Calculated properties

Formula & Symmetry & Theory & Result \\
\hline
zinc-blende BeO & - & PBEsol & highest zone-centre vibration of the computed cell 914.9 cm⁻¹ \\
monoclinic PoSe$_2$ & C2/m, #12 & HSE06+D3(BJ) & highest zone-centre vibration of the computed cell 219.6 cm⁻¹ \\
ZnSiP2 & Cm & PBEsol & highest zone-centre vibration of the computed cell 509.6 cm⁻¹ \\
tetragonal ordered HgTe$_{0.5}$S$_{0.5}$ & P$\bar{4}$m2, #115 & r2SCAN & highest zone-centre vibration of the computed cell 230.9 cm⁻¹; energy of mixing from HgTe and HgS in the F-43m structure 31.54 meV/atom \\
monoclinic strontium scandium indium oxide (Sr$_2$ScIn$_3$O$_8$) & Cm, #8 & r2SCAN & highest zone-centre vibration of the computed cell 641.7 cm⁻¹; energy of mixing from SrSc2O4 and SrIn2O4 in the Cmcm structure 8.464 meV/atom \\
rhombohedral calcium aluminum selenide (Ca$_3$Al$_2$Se$_6$) & R3, #146 & HSE06 & highest zone-centre vibration of the computed cell 412.8 cm⁻¹ \\
monoclinic Y$_2$B$_2$O$_4$SeS & Cm, #8 & r2SCAN & highest zone-centre vibration of the computed cell 1503 cm⁻¹; energy of mixing from YBO2Se and YBO2S in the Cmc21 structure 5.628 meV/atom \\
K4Na4SOSe2 & I4mm & Hartree-Fock & highest zone-centre vibration of the computed cell 325.0 cm⁻¹ \\
CdO & Fm-3m & r2SCAN+D3(BJ) & highest zone-centre vibration of the computed cell 435.8 cm⁻¹ \\
cubic Ba$_6$ZrSe$_2$S$_6$ & Fm$\bar{3}$m, #225 & r2SCAN & highest zone-centre vibration of the computed cell 281.8 cm⁻¹; energy of mixing from Ba6ZrS8 and Ba6ZrSe8 in the Fm-3m structure 15.05 meV/atom \\
trigonal lithium silver aluminum telluride (LiAg$_2$Al$_3$Te$_6$) & P31m, #157 & vdW-DF3-opt1 & highest zone-centre vibration of the computed cell 335.2 cm⁻¹; energy of mixing from AgAlTe2 and LiAlTe2 in the P3m1 structure -1.11 meV/atom \\
monoclinic Cs$_2$H$_2$SeS & Pm, #6 & r2SCAN & highest zone-centre vibration of the computed cell 2659 cm⁻¹; energy of mixing from CsHS and CsHSe in the P21/m structure 2.938 meV/atom \\